First-principles data

Formula  Space group  System  Method  Remark  Result
W substituting for one Co atom in the top layer of Co/Si-terminated CoSi2(110)  -  -  RPBE on rescaled rev-vdW-DF2 geometries  the same calculation in rev-vdW-DF2 missed its lab check on pure metals  E_f(W_Co) vs. solid W and FM bulk Co 1.89 eV
the gas-phase dissociative ionization e⁻ + GeH2Cl2 → GeH2Cl + Cl⁺ + 2 e⁻  -  -  B2GP-PLYP-D3(BJ)//ωB97X-D3(BJ)  not checked against measurements  E_th (thermochemical, 0 K) 16.94 eV
an isolated pair of neutral Li and Sr atoms  -  lowest electronic state found, relative to the separate atoms  scalar-relativistic Hartree-Fock  not checked against measurements  pair potential V(r) at r = 0.35 Å 738.4 eV; pair potential V(r) at r = 0.4 Å 541.9 eV; pair potential V(r) at r = 0.45 Å 401.4 eV; pair potential V(r) at r = 0.5 Å 301.5 eV; pair potential V(r) at r = 0.6 Å 179.5 eV; pair potential V(r) at r = 0.7 Å 114.9 eV
CH2Cl⁺ + H + 2e⁻ channel in electron ionization of gaseous CH3Cl  -  -  B2GP-PLYP-D3(BJ)//ωB97X-D3(BJ)  this method's mean absolute error is over its lab check's limit  E_th (thermochemical, 0 K) 12.83 eV
polar o-Hf0.75Zr0.25O2 with 6.25% of the cations replaced by Sc and 1.56% of the O sites left vacant as compensation  -  fully relaxed (zero stress), one Hf23Zr7Sc2O63 SQS realization, single ferroelectric domain, Voigt axes 1 ∥ long lattice vector and 3 ∥ P counted from fluorite  DFT-LDA  not checked against measurements  stiffness matrix element C44 87 GPa; stiffness matrix element C55 92 GPa; stiffness matrix element C66 128 GPa
otherwise H-passivated GaN(0001) slab in which one Sc replaces the nearest like top-layer atom not bonded to the reactive site  -  reaction NH3(g) + CH3* → NH2* + CH4(g) (exchange with a surface group; the molecule's H atom bonds to the surface group's C atom, and the rest of the molecule stays on the surface) at a surface Ga atom, 75% H coverage of the top-layer atoms, H bonded to a neighbouring Ga, lateral cell area 1.05 nm²  rev-vdW-DF2//r2SCAN+rVV10  not checked against measurements; the barrier may be largely the molecule's release from another site; the surface rearranged as it relaxed  energy barrier measured from the adsorbed state 1.58 eV; transition-state energy relative to the separated reactants 0.68 eV; backward barrier from the adsorbed products 0.23 eV
an extra In atom in porous organosilicate glass (SiCOH) with two methyl groups to three Si  -  charge +2, Fermi level at mid-gap, mean over cells' lowest sites  DD-PBE0 on r2SCAN geometries  not checked against measurements; the glass is a bond-switching model  solution energy (atomic In reference) 0.95 eV
Ti(OH)3-OTi(OH)3 + 2 HF reaction (aqueous, Ti-O cleavage, TiO2 cluster model)  -  with 3 extra waters treated explicitly, 1 mol L⁻¹ preassembled etchant, metal first coordinates the incoming group  PBE0-D3(BJ)/SMD//B3LYP-D4  this method missed its lab check; the change with temperature is unreliable; the metal has fewer neighbors than in many solids, so may react far more easily than its film; the metal may hold too few waters; ωB97M-V's barriers on metals are below measured ones; forms with a further bridge, which can be much lower, were left out  base-10 logarithm of the per-bond Eyring rate in s⁻¹ at 80 °C and a pre-associated etchant concentration of 1 mol L⁻¹ 6.7
gas-phase reaction Co(MeCp)(cod) → Co(cod) + MeCp  -  cod: 1,5-cyclooctadiene  r2SCAN-D4//PBE0-D3(BJ)  not checked against measurements  DH_298 (bond dissociation enthalpy) 388.9 kJ mol⁻¹
ferroelectric orthorhombic hafnium(IV) oxide  -  interstitial magnesium (Mg_i) diffusion, path: the lowest for long-range travel along one line, charge +2  r2SCAN meta-GGA  not checked against measurements  activation barrier for hopping 2.35 eV; pressure derivative of the migration barrier, dE_m/dP -1.7 Å³; rate of change of the diffusion barrier with equibiaxial tensile strain in the (001) plane 53 meV/%; strain derivative of the migration barrier for uniaxial stress along [100] (tensile strain positive) 17 meV/%
BF3 adsorbed on bare Si(100), with buckled dimers (p(2×2))  -  coverage 0.85 per nm², reacted: split into BF2 (on Si) and F (on Si), 1 B-F bond opened  HSE06-D3//r2SCAN+rVV10  the same calculation in r2SCAN+rVV10 missed its lab check; other products may be lower  reactive adsorption energy from the gas (negative if exothermic) -1.55 eV
pair of neutral Ga and Sr atoms in vacuum  -  ΔE = E_pair − ΣE_atom, lowest electronic state identified  scalar-relativistic MP2  not checked against measurements  pair potential V(r) at r = 0.9 Å 213.6 eV; pair potential V(r) at r = 1 Å 138.9 eV; pair potential V(r) at r = 1.1 Å 92.70 eV; pair potential V(r) at r = 1.2 Å 62.77 eV; pair potential V(r) at r = 1.3 Å 43.00 eV; pair potential V(r) at r = 1.4 Å 29.85 eV
dissociation step *Al(C2H5)2Cl → *Al(C2H5)Cl + *C2H5 on the Al-terminated (001) facet of theta-phase CuAl2  -  -  optB88-vdW//rev-vdW-DF2  the same calculation in rev-vdW-DF2 missed its lab check  activation energy (E_a) relative to the adsorbed reactant state 0.40 eV; apparent activation energy relative to the gas-phase reactant -1.18 eV
amorphous In-Ga-Zn oxide (In:Ga:Zn = 2:3:1)  -  O atom (bonded to 3 Ga; 3.43 Å from the defect) at an O vacancy (charge 0; the missing O was bonded to 1 In and 3 Ga; nearest metals In at 1.8 Å, Ga at 2.0 Å, Ga at 2.3 Å, Ga at 2.3 Å and Zn at 3.5 Å)  HSE06 on r2SCAN geometries  such values missed their lab check; a learned potential made the glass  ¹⁷O quadrupolar coupling constant C_Q 5.57 MHz
amorphous In-Ga-Zn-O (In:Ga:Zn = 1:3:6)  -  O atom (bonded to 2 Ga and 1 Zn; 3.86 Å from the defect) at an O vacancy (charge +2; the missing O was bonded to 1 Ga and 3 Zn; nearest metals Zn at 2.2 Å, Ga at 2.5 Å, Zn at 2.6 Å, Zn at 2.7 Å and Zn at 3.4 Å)  HSE06 on r2SCAN geometries  such values missed their lab check; a learned potential made the glass  ¹⁷O quadrupolar coupling constant C_Q 5.27 MHz
L12 LuPt3  No. 221  after r2SCAN structural relaxation  r2SCAN with spin–orbit coupling + Boltzmann transport with a constant mean free path  the same calculation in r2SCAN missed its lab check  apparent carrier density 1/(e·abs(⟨R_H⟩)) at 295 K 2.28 ×10²² cm⁻³; ratio of Hall mobility to mean free path (in nm) at 295 K 2.45 cm2/V·s